r²SCAN+rVV10 run on clean W(110) surface, reaction Hf(NMe2)4 → C8H23HfN4* + H* (by C-H scission; Hf(NMe2)4 = tetrakis(dimethylamido)hafnium) at a full inhibitor layer of 3-hexyne (bound by hexyne → C6H9* + ½ H2; 3.4 per nm²), 1.48 nm² supercell (remark: not checked against measurements; an unconfirmed saddle) finished: transition-state energy referenced to the reactants at infinite separation = 1.05 eV, E_a from the adsorbed state = 1.79 eV, TS energy on the inhibited surface relative to that on the uninhibited surface, each at its best site = 4.67 eV
optB88-vdW//r²SCAN+rVV10 run on a-SiO2 with a surface OH coverage of 4.1 per nm², reaction O-H* + Hf(NMe2)4 → O-Hf(NMe2)3* + HNMe2 (Hf(NMe2)4 = tetrakis(dimethylamido)hafnium) at a full inhibitor layer of butanoic acid (bound by nPrCOOH + OH* → C4H7O2* + H2O; 3.4 per nm²), 1.45 nm² supercell (remark: not checked against measurements; an unconfirmed saddle; one patch of a glass that a learned potential made; the slab has a lower form) finished: transition-state energy referenced to the reactants at infinite separation = 0.11 eV, E_a from the adsorbed state = 1.29 eV
optB88-vdW//r²SCAN+rVV10 run on amorphous Si3N4 with 4.3×10¹⁴ cm⁻² NH2 and 4.3×10¹⁴ cm⁻² NH, reaction Mo(CO)6 → Mo(CO)5* + CO at a full inhibitor layer of acetic acid (bound by AcOH + NH2* → C2H3O2* + NH3; 4.3 per nm²), less one molecule per cell,, 1.16 nm² supercell (remark: not checked against measurements; its edge-sharing tetrahedra may be unusually reactive; one patch of a glass that a learned potential made; the slab has a lower form) finished: transition-state energy referenced to the reactants at infinite separation = 0.40 eV, E_a from the adsorbed state = 1.17 eV, TS energy on the inhibited surface relative to that on the uninhibited surface, each at its best site = -0.02 eV, reaction energy before product desorption, relative to the separated reactants = 0.05 eV, ΔE_r for non-interacting reactants going to non-interacting products = 0.27 eV
r²SCAN+rVV10 run on clean TiN (100) facet, reaction Zr(NMe2)4 → C8H23N4Zr* + H* (by C-H scission, on the surface's metal atoms; Zr(NMe2)4 = tetrakis(dimethylamido)zirconium) at a full inhibitor layer of bis(dimethylamino)dimethylsilane (bound by SiMe2(NMe2)2 → SiC4H12N* + C2H6N*; 1.1 per nm²), less one molecule per cell,, 1.78 nm² supercell (remark: not checked against measurements; its electronic state is in doubt) finished: transition-state energy referenced to the reactants at infinite separation = -1.89 eV, E_a from the adsorbed state = 1.33 eV, TS energy on the inhibited surface relative to that on the uninhibited surface, each at its best site = 0.40 eV, reaction energy before product desorption, relative to the separated reactants = -2.76 eV
r²SCAN+rVV10 run on clean Ru(0001) surface, reaction Ti(NMe2)4 → C8H23N4Ti* + H* (by C-H scission; Ti(NMe2)4 = tetrakis(dimethylamido)titanium) at a full inhibitor layer of bis(dimethylamino)dimethylsilane (bound by SiMe2(NMe2)2 → SiC6H17N2* + ½ H2; 1.9 per nm²), less one molecule per cell,, 1.57 nm² supercell (remark: not checked against measurements) finished: transition-state energy referenced to the reactants at infinite separation = -0.63 eV, E_a from the adsorbed state = 0.56 eV, TS energy on the inhibited surface relative to that on the uninhibited surface, each at its best site = 2.72 eV, reaction energy before product desorption, relative to the separated reactants = -1.56 eV
rev-vdW-DF2//r²SCAN+rVV10 run on clean Cu(111) surface, reaction [C5HF6O2]* + HfCp(NMe2)3 → NMe2* + [C5HF6O2]Hf(C5H5)(NMe2)2* (HfCp(NMe2)3 = (cyclopentadienyl)tris(dimethylamido)hafnium) at a full inhibitor layer of hexafluoroacetylacetone (enol) (bound by Hhfac → C5HO2F6* + ½ H2; 2.7 per nm²), less one molecule per cell,, 1.48 nm² supercell (remark: not checked against measurements) finished: transition-state energy referenced to the reactants at infinite separation = 0.80 eV, E_a from the adsorbed state = 1.71 eV, reaction energy before product desorption, relative to the separated reactants = 0.11 eV
optB88-vdW//r²SCAN+rVV10 run on a-HfO2 with a surface OH coverage of 6.7 per nm², reaction O-H* + SiMe2(nBu)(NMe2) → O-SiMe2(nBu)* + HNMe2 (SiMe2(nBu)(NMe2) = butyl(dimethylamino)dimethylsilane), 1.19 nm² supercell (remark: r2SCAN+rVV10 missed its lab check on barriers; one patch of a glass that a learned potential made) finished: transition-state energy referenced to the reactants at infinite separation = -0.48 eV
rev-vdW-DF2//r²SCAN+rVV10 run on a-Al2O3 with a surface OH coverage of 7.2 per nm², reaction Mo(CO)6 → Mo(CO)5* + CO at a full inhibitor layer of methanesulfonic acid (bound by MeSO3H + OH* → CH3SO3* + H2O; 3.6 per nm²), less one molecule per cell,, 1.11 nm² supercell (remark: not checked against measurements; from a constrained structure, not a true saddle; one patch of a glass that a learned potential made; the slab has a lower form) finished: transition-state energy referenced to the reactants at infinite separation = 1.41 eV, E_a from the adsorbed state = 1.93 eV
r²SCAN+rVV10 run on a-TiO2 with a surface OH coverage of 4.1 per nm², reaction [C4H9S]* + Ru(tmm)(CO)3 → [C4H9S]Ru(tmm)(CO)2* + CO (Ru(tmm)(CO)3 = tricarbonyl(trimethylenemethane)ruthenium) at a full inhibitor layer of butanethiol (bound by BuSH + OH* → C4H9S* + H2O; 2.7 per nm²), less one molecule per cell,, 1.46 nm² supercell (remark: not checked against measurements; from a constrained structure, not a true saddle; one patch of a glass that a learned potential made) finished: transition-state energy referenced to the reactants at infinite separation = 0.35 eV, E_a from the adsorbed state = 0.97 eV
rev-vdW-DF2//r²SCAN+rVV10 run on clean TiSi2(001) with the C54 structure, reaction Hf(NMe2)4 → C8H23HfN4* + H* (by C-H scission; Hf(NMe2)4 = tetrakis(dimethylamido)hafnium) at a full inhibitor layer of pyridine (bound by pyridine → C5H4N* + H*; 3.8 per nm²), less one molecule per cell,, 1.57 nm² supercell (remark: not checked against measurements; from a constrained structure, not a true saddle; its electronic state is in doubt; the slab has a lower form) finished: transition-state energy referenced to the reactants at infinite separation = 1.00 eV, E_a from the adsorbed state = 1.83 eV, TS energy on the inhibited surface relative to that on the uninhibited surface, each at its best site = 3.25 eV
r²SCAN+rVV10 run on a-Ta2O5 with a surface OH coverage of 4.7 per nm², reaction O-H* + Ru(EtCp)2 → O-Ru(EtCp)* + EtCpH (Ru(EtCp)2 = bis(ethylcyclopentadienyl)ruthenium) at a full inhibitor layer of acetylacetone (enol) (bound by Hacac + OH* → C5H7O2* + H2O; 3.1 per nm²), less one molecule per cell,, 1.27 nm² supercell (remark: not checked against measurements; a lower path may exist; one patch of a glass that a learned potential made; the slab has a lower form) finished: transition-state energy referenced to the reactants at infinite separation = 1.25 eV, E_a from the adsorbed state = 2.37 eV, TS energy on the inhibited surface relative to that on the uninhibited surface, each at its best site = 1.12 eV
r²SCAN+rVV10 run on Cl-terminated Si0.5Ge0.5(100)-(2×1) (one Cl per dimer atom), reaction Cl* + Si2H6 → SiH3* + SiH3Cl, 1.22 nm² supercell (remark: this method missed its lab check on barriers; one random arrangement of the alloy) finished: transition-state energy referenced to the reactants at infinite separation = 1.52 eV